We ran r2SCAN+rVV10 on the (105) surface of PdAg2 [I4/mmm] and found that its surface energy σ is 1.5 J m⁻².